According to TASK, trigonal LiIrS2 [P3m1] has a direction-averaged hole mass m_h (harmonic mean) of 0.971 m₀.

At the revTPSS level, orthorhombic Cs2InSb [Amm2] shows a direction-averaged hole mass m_h (harmonic mean) of 0.914 m₀.

At the r²SCAN level, Hg2Cd2SeTe3 [Fmm2] (remark: doubtful: the gap is so narrow that the bands may be inverted) shows a direction-averaged hole mass m_h (harmonic mean) of 0.062 m₀.

At the r²SCAN level, NaLiSn2I6 [R3] shows a direction-averaged hole mass m_h (harmonic mean) of 0.404 m₀, a VRH shear modulus G of 5.09 GPa, a Hill-averaged Young's modulus of 13.09 GPa, an elastic stiffness coefficient c11 of 15.57 GPa and an elastic stiffness coefficient c12 of 7.49 GPa.

According to r²SCAN, monoclinic ordered Cs0.5K0.5AgO2 [C2] (remark: doubtful) has a direction-averaged hole mass m_h (harmonic mean) of 3.486 m₀.

At the r²SCAN level, trigonal ScAlPAs [P3m1] shows a direction-averaged hole mass m_h (harmonic mean) of 0.425 m₀.

At the PBEsol level, rhombohedral LiMgP [R-3m] shows a direction-averaged hole mass m_h (harmonic mean) of 0.420 m₀, a VRH shear modulus G of 38.86 GPa, a Hill-averaged Young's modulus of 93.12 GPa, an elastic stiffness coefficient c11 of 110.5 GPa and an elastic stiffness coefficient c12 of 30.68 GPa.

At the HLE17 level, monoclinic Sr2BiTaO6 [C2/m] shows a direction-averaged hole mass m_h (harmonic mean) of 0.562 m₀.

At the HSE06 level, tetragonal Cs2SeI4 [I4/mmm] (remark: doubtful) shows a direction-averaged hole mass m_h (harmonic mean) of 6.513 m₀.

According to r²SCAN, orthorhombic Pb2ZnSSe2 [Imm2] has a direction-averaged hole mass m_h (harmonic mean) of 0.762 m₀.

At the TPSS level, tetragonal MgHg2BeTe4 [P-4m2] shows a direction-averaged hole mass m_h (harmonic mean) of 0.178 m₀.

According to PBEsol, orthorhombic InGa2Al3Sb6 [Pmm2] has a direction-averaged hole mass m_h (harmonic mean) of 0.090 m₀, a VRH shear modulus G of 28.16 GPa, a Hill-averaged Young's modulus of 71.41 GPa, a Voigt-Reuss-Hill Poisson ratio ν_VRH of 0.268 and a calculated Vickers hardness (empirical relation) of 4.252 GPa.

At the optB86b-vdW level, Mg3Cd2ZnS6 [P3m1] shows a direction-averaged hole mass m_h (harmonic mean) of 0.586 m₀.

According to rev-vdW-DF2, trigonal Al3As3Si3SeS2 [P31m] has a direction-averaged hole mass m_h (harmonic mean) of 0.367 m₀, a VRH shear modulus G of 21.44 GPa, a Hill-averaged Young's modulus of 53.16 GPa, a maximum phonon frequency at Γ (simulation cell) of 496.3 cm^-1, an excess enthalpy over a mechanical mixture of P3m1 AlAsSiS and P3m1 AlAsSiSe of -1.724 meV/atom and a Voigt-Reuss-Hill Poisson ratio ν_VRH of 0.240.

According to LDA+U, TiSiO4 [I-4] (remark: doubtful) has a direction-averaged hole mass m_h (harmonic mean) of 1.601 m₀.

At the PBEsol level, cubic Cs2ZnGeCl6 [Fm-3m] shows a direction-averaged hole mass m_h (harmonic mean) of 0.625 m₀, a VRH shear modulus G of 17.37 GPa, a Hill-averaged Young's modulus of 44.91 GPa, a Voigt-Reuss-Hill Poisson ratio ν_VRH of 0.293, a polycrystalline P-wave velocity of 3.907 km/s and a v_t (polycrystal) of 2.115 km/s.

According to PBEsol, BaGa2S2Se2 [Cccm] has a direction-averaged hole mass m_h (harmonic mean) of 0.620 m₀, a VRH shear modulus G of 18.18 GPa, a Hill-averaged Young's modulus of 46.00 GPa, a Voigt-Reuss-Hill Poisson ratio ν_VRH of 0.265 and a polycrystalline P-wave velocity of 3.579 km/s.

According to AM05, trigonal K3ScNb2O8 [P-3m1] has a direction-averaged hole mass m_h (harmonic mean) of 2.761 m₀.

According to r²SCAN, monoclinic Li2MgHfSe4 [P2/m] has a direction-averaged hole mass m_h (harmonic mean) of 0.429 m₀.

According to TM, triclinic La2YTl3S3TeSe2 [P1] has a direction-averaged hole mass m_h (harmonic mean) of 0.395 m₀.

At the r2SCAN+rVV10 level, monoclinic LuScGe2O7 [C2] shows a direction-averaged hole mass m_h (harmonic mean) of 2.319 m₀.

At the PBEsol level, LiCd2InS4 [I-42m] shows a direction-averaged hole mass m_h (harmonic mean) of 0.454 m₀, a VRH shear modulus G of 16.68 GPa, a Hill-averaged Young's modulus of 44.87 GPa, an elastic stiffness coefficient c11 of 59.49 GPa and an elastic stiffness coefficient c12 of 40.70 GPa.

At the PBEsol level, GaAlB2N4 [Pm] shows a direction-averaged hole mass m_h (harmonic mean) of 0.756 m₀, a VRH shear modulus G of 173.2 GPa, a Hill-averaged Young's modulus of 426.7 GPa, a Voigt-Reuss-Hill Poisson ratio ν_VRH of 0.231 and a calculated Vickers hardness (empirical relation) of 26.16 GPa.

According to LDA, trigonal strontium metaphosphate [P-31m] (remark: doubtful) has a direction-averaged hole mass m_h (harmonic mean) of 5.891 m₀.

According to LDA, orthorhombic InAl5As6 [C222] has a direction-averaged hole mass m_h (harmonic mean) of 0.271 m₀.

According to PBEsol, monoclinic ordered Cs0.5Rb0.5CuBr0.5Cl1.5 [Cm] (remark: doubtful) has a direction-averaged hole mass m_h (harmonic mean) of 3.248 m₀.

At the LDA level, tetragonal Cs2AuBr [P4/mmm] shows a direction-averaged hole mass m_h (harmonic mean) of 0.417 m₀.

At the TASK level, tetragonal BaGa2SiN4 [I-42m] shows a direction-averaged hole mass m_h (harmonic mean) of 0.877 m₀.

According to SOGGA, rhombohedral RaPtBr6 [R-3m] has a direction-averaged hole mass m_h (harmonic mean) of 1.171 m₀.

According to OFR2, cubic aluminium vanadate [F-43m] (remark: doubtful) has a direction-averaged hole mass m_h (harmonic mean) of 1.832 m₀.

At the r2SCAN+D3(BJ)-ATM level, tetragonal ordered CuIn0.5Al0.5S2 [I-42m] shows a direction-averaged hole mass m_h (harmonic mean) of 0.532 m₀.

According to PBEsol, Mg2CdZn2O5 [R-3m] has a direction-averaged hole mass m_h (harmonic mean) of 1.183 m₀, a VRH shear modulus G of 75.07 GPa, a Hill-averaged Young's modulus of 195.7 GPa, an elastic stiffness coefficient c11 of 275.5 GPa and an elastic stiffness coefficient c12 of 112.9 GPa.